DFT results

| Crystal | Symmetry | Case | Functional | Result |
|---|---|---|---|---|
| Mo₆LiK₃Se₈ | P1̄, #2 | neutral missing selenium atom (v_Se) | r²SCANh | total magnetic moment change ΔM upon vacancy formation 0.00 μ_B |
| Pt₃Ti | P6₃/mmc, #194 | (0001) surface plane | RPBE | O adsorption energy (RPBE) 0.25 eV; ΔE_CO* (RPBE) -1.23 eV; DFT-RPBE adsorption energy of atomic oxygen minus that of CO 1.48 eV |
| NOF | P212121 | - | HSE06 | calculated smallest valence-to-conduction band separation at the same k-point 5.15 eV |
| Hf2Se | P63/mmc | - | r2SCAN | bulk elastic modulus 124 GPa |